Computed values

When 2H-silicon carbide (started as wurtzite) is calculated with LDA (remark: doubtful: it includes the strain energy of another functional's geometry), the ΔE relative to P63mc (form 1) is 3.22 meV atom⁻¹.